First-principles data

r2SCAN gives RbSc15O4 (rubidium scandium oxide) (space group #194) a formation energy of -1.22 eV/atom.

RPBE predicts that a (001) slab of Er2Pt9Ga3 intermetallic (space group #139) (remark: on (001), C next to Pt, O to Ga and Pt) has an energy of CO2's fragments side by side in RPBE of 1.75 eV.